Simulation summary

antiferroelectric orthorhombic PbHfO$_3$ | DFT (PBE) | mean electron mass: 0.34 electron masses
rhombohedral SrAl$_2$TiO$_6$ (strontium aluminum titanium oxide) (R32, no. 155), at 7.5 gigapascals | PBE+U | mean electron mass: 1.26 electron masses
trigonal Mg$_4$As$_2$O$_9$ (P$\bar{3}$c1, no. 165), (0001) plane strained biaxially by -2.4% | DFT (PBE) | mean electron mass: 0.40 electron masses
YLu2ScO6 (R3) | LAK | mean electron mass: 0.56 electron masses
orthorhombic SiCN$_2$H$_5$BrCl$_2$ (Pmm2, no. 25), at 0.5 gigapascals | DFT-LDA | mean electron mass: 0.26 electron masses
BaSrZr2O6 (Amm2), +1.12% shear strain between [100] and [010] | DFT (PBE) | mean electron mass: 0.56 electron masses
AlN (aluminum nitride) | BLYP | mean electron mass: 0.30 electron masses
orthorhombic La$_3$NbO$_7$ (lanthanum niobium oxide) (Cmcm, no. 63) | DFT (PBE) (remark: doubtful) | mean electron mass: 1.37 electron masses
Mg3ZnO4 (C2/m) | DFT (PBE) | mean electron mass: 0.31 electron masses
high quartz (SiO$_2$), uniaxial strain ε = +4.5% along [1$\bar{1}$00] | DFT (PBE) | mean electron mass: 0.52 electron masses [measured: SiO2 (amorphous): electron mass = 0.5 m_e (film, tunnelling effective mass, thermally grown thin oxide, Fowler-Nordheim tunnelling)]
BeMnPCl (Cm) | DFT-LDA (remark: doubtful: the gap is so narrow that the bands may be inverted) | mean electron mass: 1.37 electron masses
monoclinic WMo$_3$O$_{12}$ (tungsten molybdenum oxide) (Pm, no. 6), uniaxial strain ε = -0.75% along [100] | vdW-DF-cx | mean electron mass: 0.83 electron masses
monoclinic MgZnAs$_2$O$_7$ (C2, no. 5), ordered C2 structure with 33% unlike-atom pairs | DFT (PBEsol) | mean electron mass: 0.34 electron masses
monoclinic ScGaAl$_2$N$_4$ (scandium gallium aluminum nitride) (Pm, no. 6), (001) plane strained biaxially by -0.8% | DFT-LDA | mean electron mass: 0.32 electron masses
tetragonal Pb$_2$NiWO$_6$ (lead nickel tungsten oxide) (I4/m, no. 87) | r2SCAN meta-GGA | mean electron mass: 0.91 electron masses
orthorhombic LaLuAl$_2$O$_6$ (lanthanum lutetium aluminum oxide) (Imm2, no. 44) | WC | mean electron mass: 0.85 electron masses
tetragonal Sc$_2$O$_2$S (I4/mmm, no. 139) | LDA (VWN) | mean electron mass: 4.98 electron masses
orthorhombic Pb$_2$HfTiO$_6$ (lead hafnium titanium oxide) (Pmm2, no. 25) | DFT (PBEsol) (remark: doubtful) | mean electron mass: 1.08 electron masses
Y4MgZnSe8 (F-43m) | vdW-DF | mean electron mass: 0.25 electron masses
NiV$_2$O$_6$ (nickel vanadium oxide), free-standing 2D crystal, isotropic in-plane strain of +0.5% | DFT (PBEsol) (remark: doubtful) | mean electron mass: 3.33 electron masses
orthorhombic CsAuAgCl$_3$ (cesium gold silver chloride) (Ama2, no. 40), (001) plane strained biaxially by +1.2% | DFT (PBE) | mean electron mass: 0.99 electron masses
Ge2Y2Te5 (P-3m1), -1.5% uniaxial strain along [1-100], other dimensions held | GLLB-SC | mean electron mass: 0.45 electron masses
tetragonal BSbO$_4$ (I4$_1$/amd, no. 141) | DFT (PBE) | mean electron mass: 0.27 electron masses
orthorhombic PbSrHfSnO$_6$ (Pmmm, no. 47), at 6 gigapascals | vdW-DF-cx (remark: doubtful) | mean electron mass: 0.51 electron masses
Al6PAs2Sb3 (P3m1), +2.25% biaxial strain in the (0001) plane, other dimensions held | DFT-LDA | mean electron mass: 0.21 electron masses
rhombohedral Bi$_2$FeAlO$_6$ (bismuth iron aluminum oxide) (R3, no. 146), +3% uniaxial deformation along [0001], cell otherwise fixed | LDA+U | mean electron mass: 3.11 electron masses
Na3Cu5O4 (Cm) | PBE+D3(BJ) | mean electron mass: 1.04 electron masses
tetragonal Ba$_3$ZrTi$_2$O$_9$ (barium zirconium titanium oxide) (P4mm, no. 99) | DFT (PBEsol) | mean electron mass: 0.63 electron masses
rhombohedral Mg$_2$TiGeO$_6$ (R3, no. 146), (0001) plane strained biaxially by +0.5% | DFT (PBE) | mean electron mass: 1.34 electron masses
Ge9Si (R3m), -1.5% biaxial strain in the (0001) plane, other dimensions held | DFT (PBEsol) (remark: doubtful: the gap is so narrow that the bands may be inverted) | mean electron mass: 0.12 electron masses
rhombohedral MoSeTe (R3m, no. 160), shear strain of +3% between the [1$\bar{1}$00] and [0001] directions | PW91 (remark: doubtful) | mean electron mass: 0.53 electron masses
orthorhombic PbSi$_2$C$_3$ (Imm2, no. 44) | DFT (PBEsol) | mean electron mass: 0.26 electron masses